PtRu3 (#221), on the lattice of PtCu3
functional: TPSS
mean density of states in a window of roughly ±0.2 eV centred on EF: 0.852 states/eV per atom
average Fermi velocity: 7.002 10⁵ m/s

ordered AlP0.25As0.25Sb0.5 (#115)
functional: DFT (LDA)
Debye temperature from elastic constants: 357.3 K

Ba2Al2O5 (#12)
functional: DFT (PBEsol)
remark: doubtful: two programs disagree under PBEsol
directionally averaged hole effective mass (harmonic mean): 2.752 mₑ

K2MgGeSe4 (#121)
functional: DFT (LDA)
formation enthalpy: -0.97 eV/atom